Calculated properties

* Zn$_3$Ta$_2$O$_8$ (C2/c): the study of doping limits (r²SCAN, against HSE06's band edges) n-type doping limit below the conduction-band bottom 0.98 eV, p-type doping limit above the valence-band top 1.66 eV
* Sc$_7$Ga$_2$Te$_2$ (Imm2), (010) slab: DFT (r2SCAN) adsorption energy of whole H2 in r2SCAN -0.26 eV